Computed values

Formula & Space group & Case & Method & Remark & Result \\
\hline
reaction Sc(N(CH3)2)3* → Sc(CH3NCH2)(N(CH3)2)2* + H* on Sc/Si-terminated ScSi(010) (axes c < a < b) & - & - & rev-vdW-DF2 & the barrier may be too low, as DFT didn't follow the whole path & C–H distance in the transition state, breaking bond 1.60 angstrom; transition-state imaginary-mode wavenumber with immobile slab atoms, sign dropped 976 cm-1; net Bader charge of the adsorbate at the transition state -1.13 e; ΔE_ZPE‡ for the forward reaction -0.17 eV \\
gaseous TaCl5(NMe3) & - & name: pentachloro(trimethylamine)tantalum & binary-encounter-Bethe (BEB) theory on G0W0 levels//ωB97X-D3(BJ) & not checked against measurements & total electron-impact ionization cross section at 12 eV 0.711 Å²; total electron-impact ionization cross section at 15 eV 4.60 Å²; total electron-impact ionization cross section at 20 eV 12.6 Å²; total electron-impact ionization cross section at 30 eV 23.4 Å²; total electron-impact ionization cross section at 50 eV 31.7 Å²; total electron-impact ionization cross section at 70 eV 33.2 Å² \\
Cl:Si(111) surface & - & reaction GeH2(g) + Cl* → GeH2Cl* (insertion in a surface bond) at a surface Si atom, periodic cell with a 1.15 nm² cross section & r2SCAN+rVV10 & not checked against measurements; the saddle covers only part of the step; the saddle may be that of another motion & activation energy Ea measured from the adsorbed state 0.19 eV; ΔETS (vs. separated reactants) -0.15 eV; Ea,rev 1.69 eV; maximum cumulative rise in energy from any state to a later one on the reaction profile, net of any dips 0.19 eV \\
scission of surface-bound CH3CCHCCH2 into surface-bound CH2CCHC and CH3 on the Co/Si termination of CoSi2(110) & - & - & rev-vdW-DF2 & - & length of the breaking C-C bond at the TS 2.17 angstrom; transition-state imaginary-mode wavenumber with immobile slab atoms, sign dropped 305 cm-1; net Bader charge of the adsorbate at the transition state -1.77 e; ΔE_ZPE‡ for the forward reaction -0.09 eV \\
bare Ti(0001) & - & ordered monolayer of the phosphonic acid C8H19O3P (R-PO(OH)2 → RPO3H* + ½ H2, R = octyl), 4.49 molecules per nm², 1 per cell & rev-vdW-DF2 & this kind of calculation missed its lab check; r2SCAN+rVV10's magnetism here may be an artefact; such tilts were far too large; without spin, though the layer may be magnetic & chain tilt angle from the surface normal 36 deg \\
indium zinc oxide (amorphous, 2 In per 1 Zn) & - & In atom (bonded to 5 O; 3.92 Å from the defect) at interstitial H (charge +1; as a hydroxyl; nearest metals In at 2.6 Å, In at 2.6 Å, In at 2.9 Å, In at 3.4 Å and In at 3.5 Å) & HSE06 on r2SCAN geometries & such values missed their lab check, which had only other elements; a learned potential made the glass & nuclear quadrupole interaction constant C_Q(¹¹⁵In) 265 MHz \\
indium gallium oxide (amorphous, 2 In per 1 Ga) & - & Ga atom (bonded to 5 O; 4.00 Å from the defect) at an O vacancy (charge 0; the missing O was bonded to 1 In and 2 Ga; nearest metals In at 1.8 Å, Ga at 1.8 Å, Ga at 2.7 Å, Ga at 3.0 Å and In at 3.6 Å) & r²SCAN & such values missed their lab check; a learned potential made the glass; the structure isn't a minimum in HSE06; it may ionize in a larger cell & ⁷¹Ga NMR quadrupolar coupling parameter C_Q 12.3 MHz; EFG tensor asymmetry 0.33 \\
rutile GeO2 & P42/mnm & Ir on Ge's site, net spin 2 μB at charge +1 and 1 μB at charge 0 & r²SCAN & such values missed their lab check & energy released on relaxing charge state +1 from the equilibrium geometry of charge state 0 to its own 0.66 eV; Huang–Rhys factor S for relaxation in charge state +1 from the geometry of charge state 0 8.6; ħΩ (charge +1, +1/0 configuration coordinate) 65 meV; energy released on relaxing charge state 0 from the equilibrium geometry of charge state +1 to its own 0.67 eV; Huang–Rhys factor S for relaxation in charge state 0 from the geometry of charge state +1 8.7; ħΩ (charge 0, +1/0 configuration coordinate) 67 meV \\
NbAl3 & #139 & substitutional Sb on the Nb site (SbNb) & r²SCAN & - & Bader charge on Sb -1.82 e; Sb magnetic moment 0 μ_B; trace of the relaxation volume tensor 15.2 Å3; minimum Sb-Al distance 2.73 angstrom \\
monoclinic HfO2(-111) fluorinated to 18.3 F atoms/nm² & - & C atom (bonded to H, 2 C and Mg; C-C 1.39 to 1.49 Å, C-Mg 2.28 Å) of intact adsorbed MgCp2, adsorption density 0.76 nm⁻² & r2SCAN on r2SCAN+rVV10 geometries & the surface is metastable, as it has a lower form; partly dissociated, with a bond stretched by over 18%; a bond of the surface opens & C Bader charge (ground state) -0.23 e; Bader charge of C with the core hole (hole charge included) -1.30 e; ΔN_Bader of the adsorbate (core-hole state minus ground state, overestimates charge transfer) 0.16 \\
Al2O3/GaN(0001) & - & N atom (bonded to 2 N at 1.26 to 1.39 Å with an angle of 120°; 0.7 Å from the defect's centre; 4.4 Å into the GaN from the interface at the N face (000-1) of GaN) at a Ga vacancy (charge +3; 4.2 Å into the GaN from the interface at the N face (000-1) of GaN) in a stack & HSE & one small model of the interface; the glass has partly ordered; atoms move off their sites & N IAO charge (ground state) 0.10 e \\
the reaction Ni(iPr-amd)* → Ni(CH3CH(CH3)NC(CH3)NC(CH3)CH3)* + H* on Al-terminated Ni2Al3(10-11) & - & iPr-amd: N,N'-diisopropylacetamidinate & optB88-vdW//rev-vdW-DF2 & the same calculation in rev-vdW-DF2 missed its lab check; the barrier may be too low, as DFT didn't follow the whole path & activation energy (Ea) relative to the adsorbed reactant state 1.63 eV \\
H-capped 4H-SiC(000-1) with 12.2 H per nm² swapped for I (one H on every top C before exchange) & - & removal of one surface atom as SiI4(g), lateral cell area of 0.98 nm² & HSE06//r2SCAN+rVV10 & not checked against measurements; a rebuilt layer, which a real surface needn't reach; an upper bound; on the hexagonally stacked one of this polytype's two terraces & removal energy of the most easily removed site found, with surface species providing any ligands -0.49 eV \\
V_O + F near the interface of a-HfO2 on a-SiO2 (model 2) & - & z = 1.0 Å into amorphous HfO2, with z = 0 at interface 1 & HSE & one site in one model; not checked against measurements & F binding energy at fixed charge state q = +1 (free-atom reference, positive = bound) 6.94 eV; detachment energy of fluorine as a free atom when the Fermi level lies at the conduction band edge of amorphous HfO2 5.25 eV \\
amorphous SiO2 film surface carrying 4.1 fluorine atoms per nm² & - & ligand transfer F* + Zn(CH3)2 → CH3* + ZnF(CH3), which hands CH3 to a top Si atom (originally bonded to 3 O and 1 F), lateral cell area of 1.45 nm² & HSE06-D3(BJ)//r2SCAN+rVV10 & r2SCAN+rVV10 missed its lab check on barriers; one patch of a glass that a learned potential made; the surface is metastable, as it has a lower form & Ea from the adsorbed state 1.58 eV; ΔETS (relative to the separated reactants) 1.14 eV; transition-state energy relative to the adsorbed products 1.35 eV; overall activation energy with desorption included, taken as the largest climb from any state to a later one 1.58 eV \\
rutile (TiO2) & - & substitutional Cr on the Ti site (CrTi), charge -1, spin 3/2, about D2h symmetry, nucleus: O with 2 Ti at 1.89 to 1.94 Å and 1 Cr at 1.98 Å, 1.98 Å from the atom with the most spin, mean of 4 alike & HSE & - & isotropic ¹⁷O hyperfine constant A_iso 2.57 MHz; A_dip(¹⁷O) (A∥ = A_iso + 2A_dip) 1.14 MHz; eQV_zz/h at the ¹⁷O nucleus 2.20 MHz; asymmetry parameter of the electric-field-gradient (EFG) tensor 0.87; Voronoi atomic spin population ρ 0.017 electrons; s-orbital spin population in the atom's PAW sphere -0.001 electrons \\
clean β-Ga2O3(010) surface & - & surface Ga atom (bonded to H and 3 O; 0.1 Å above the adsorbate-free surface's top heavy atom) beside reacted GeH4 (split into GeH3 (on O) and H (on Ga)), adsorption density 0.73 nm⁻² & r2SCAN ΔSCF on r2SCAN+rVV10 geometries & its lab check passed, but had no case like this; the surface is metastable, as it has a lower form; other products may be lower & gallium 2p3/2 core-electron binding energy shift (ΔCEBE) from the same level in the substrate -0.05 eV; initial-state contribution to the Ga 2p3/2 core-level shift relative to the substrate peak 0.03 eV; screening component of the substrate-referenced gallium 2p3/2 binding-energy shift -0.08 eV \\
a Ge vacancy near the interface of Al2O3 on Ge(001) & - & 3.3 Å into the Ge from interface 1, the upper (001) face of Ge against Al2O3, at a site bonded to 4 Ge & r²SCAN & one site in one model; includes a wider rearrangement of the stack; the defect moves or rebonds away from this site; its rebonding leaves an atom further out short of a bond; not converged with the cell's size; a charge may be bound only by the small cell; the same calculation in HSE06 missed its lab check & (0/-1) charge transition level above the Ge VBM 0.22 eV \\
Na on free-standing pristine 1L 1H-WSe2 under +2% biaxial strain (tensile) & - & - & HSE06+rVV10 on r2SCAN+rVV10 geometries & the same calculation in r2SCAN+rVV10 missed its lab check & E_ads at the most favorable site, referenced to the isolated atom, positive for binding 1.05 eV; energy of the transition state for crossing the sheet, with the free atom as zero 3.87 eV \\
sphalerite-type AlN with In and La occupying 4.17% and 4.17% of the cation sublattice, respectively & - & cell and ions relaxed to zero stress, single Al44In2La2N48 SQS cell & HSE06 on r2SCAN+rVV10 geometries & not checked against measurements & relative energy with respect to the wurtzite phase 46.3 meV per formula unit \\
wurtzite AlN & #186 & substitutional Zr on the Al site (ZrAl), charge 0, spin 1/2, about Cs symmetry, nucleus: Al with 4 N at 1.85 to 1.90 Å, 3.25 Å from the atom with the most spin, mean of 2 alike & HSE & the isotropic part lacks core polarization & smallest-magnitude principal value of the ²⁷Al hyperfine tensor 4.05 MHz; ²⁷Al principal hyperfine constant Aii (middle in magnitude) 5.11 MHz; principal ²⁷Al hyperfine coupling of largest magnitude 6.77 MHz \\
Zr(C2H4)I3* on Al-terminated D0₂₃ (tI16) ZrAl3(110) & - & - & RPBE//rev-vdW-DF2 & the same calculation in rev-vdW-DF2 missed its lab check & E_f (vs. Zr(s), CH4(g), HI(g), H2(g)) -3.02 eV \\
InAl3P4 & P-43m & Li on Al's site, an ordered alloy & DD-RSH-CAM & - & full width at half maximum of the emission band at 300 K for electron capture at charge -1 0.32 eV \\
layer of atomic O on the Pt(111) surface & - & 4.2 oxygen atoms per square nanometer & BEEF-vdW on rescaled rev-vdW-DF2 geometries & the same calculation in rev-vdW-DF2 missed its lab check on pure metals & mean E_ads per O from H2O(g) with release of H2(g), negative for exothermic adsorption 1.38 eV \\